Computed values

* ZrMgSb₂ (P-3m1), (10-10)-oriented surface, 3.5 Å thin film: MS-B86bl WF 4.22 eV
* Ni₂Ti₂GeSi (Pmc2₁), (010)-oriented surface, 21.1 Å thin film: HISS WF 3.95 eV
* Cu₂MgO₃ (Pmmn), (010)-oriented surface, 4.7 Å thin film: DFT-PBEsol WF 5.72 eV
* Ga₂Ag₂MgSr (P-3m1), (11-20)-oriented surface, 9.0 Å thin film: AM05 WF 3.28 eV
* CoSb2-type iridium pernitride, (010)-oriented surface, 7.3 Å thin film: DFT (r2SCAN) WF 4.96 eV
* PtLaGe₃ (P2/m), (100)-oriented surface, 8.5 Å thin film: hybrid DFT (HSE06) WF 4.21 eV
* Ga₂Au₈Sb (C2/m), (110)-oriented surface, 11.2 Å thin film: hybrid DFT (HSE06) (remark: doubtful: the cells may differ in a second way, such as a distortion that only some of them made, so their differences needn't come from the stated change) WF 4.75 eV
* BiSnIn (P3m1), (11-20)-oriented surface, 8.5 Å thin film: TM WF 4.05 eV
* Sn₂Pd₄La (P4₂/mnm), (001)-oriented surface, 4.2 Å thin film: hybrid DFT (HSE06) WF 4.01 eV
* Rh₃TiHf₂ (P4/mmm), (101)-oriented surface, 8.8 Å thin film: MS0 WF 3.94 eV
* MnSn (P6/mmm), (10-11) surface, 4.2 Å film: hybrid DFT (HSE06) WF 4.07 eV
* Pd₂La₂Ca (P4/mbm), (100)-oriented surface, 11.9 Å thin film: hybrid DFT (HSE06) WF 2.69 eV
* WZrO₄ (I4₁/amd), (110)-oriented surface, 5.2 Å thin film: DFT (r2SCAN) WF 3.29 eV
* GdB₂ (gadolinium diboride), film, in (11-20) orientation,, ≈8 Å thick, Gd → Hf substitution at the outermost Gd sites: HISS WF 4.17 eV
* AgAu₃Sc₂, film, in (110) orientation,, ≈12 Å thick, Ag → Zn substitution at the outermost Ag sites: SG4 WF 4.13 eV
* Ga₂MoNb₂ (P4/mbm), (100)-oriented surface, 10.1 Å thin film: DFT (r2SCAN) WF 4.28 eV
* SnSc₂N, film, in (11-20) orientation,, thickness ≈ 10 Å, indices referred to the ordered cell, Lu substituted for the outermost Sc: DFT-PBEsol WF 3.09 eV
* YAg8 (I4/mmm), (101) surface, 7.6 Å film: r2SCAN+SOC WF 3.97 eV
* Ba2Cd (I4/mmm), (110) surface, 17.8 Å film: DFT-PBEsol WF 2.57 eV
* Zn₄Pd₄Ba₃ (I-43m), (001)-oriented surface, 7.9 Å thin film: DFT (r2SCAN) WF 3.70 eV
* CuAu₂Pd₂ (C2/m), (110)-oriented surface, 7.1 Å thin film: DFT (r2SCAN) WF 4.83 eV
* Zn₂AuTi (F-43m), (110)-oriented surface, 11.0 Å thin film: BEEF-vdW WF 4.60 eV
* AlNi₂Ti₂ (P4/mbm), (100)-oriented surface, 13.4 Å thin film: MS-B86bl WF 3.69 eV
* Al₆Cu₃Mn (P3m1), (11-20)-oriented surface, 6.1 Å thin film: hybrid DFT (HSE06) WF 4.49 eV
* CrCoAs₂ (Pmn2₁), (100)-oriented surface, 10.4 Å thin film: HISS (remark: doubtful) WF 4.72 eV
* CaPd4In2, (100) film, about 12 Å thick (on the ordered crystal's own axes), with Ba for the outermost Ca: HSEsol WF 3.29 eV
* CrTi₂Zr₂N₅ (I4/mmm), (110)-oriented surface, 6.6 Å thin film: hybrid DFT (HSE06) WF 2.59 eV
* NpSi (Cmcm), (001)-oriented surface, 13.6 Å thin film: DFT-PBEsol WF 4.22 eV
* Sc4Ru3Co (I4/mmm), (100) surface, 8.9 Å film: DFT (r2SCAN) WF 3.99 eV
* NiFe₄, film, in (10-11) orientation,, ~8 Å thick ({733} of the parent cubic lattice), outermost Fe replaced by Mn: DFT-PBEsol WF 4.34 eV
* AlGaGe (F-43m), (110)-oriented surface, 4.4 Å thin film: DFT-PBEsol WF 4.31 eV
* Al₃ZnMg₃Ge₂ (P-62m), (10-10)-oriented surface, 5.8 Å thin film: hybrid DFT (HSE06) (remark: doubtful) WF 4.30 eV